{"compound": "LaAcCs2Se2S2", "space_group": "No. 10", "method": "B3PW91", "remark": "doubtful: it includes the strain energy of another functional's geometry", "energy of mixing from Cs2AcLaS4 and Cs2AcLaSe4 in the P2/m structure [meV/atom]": 12.40}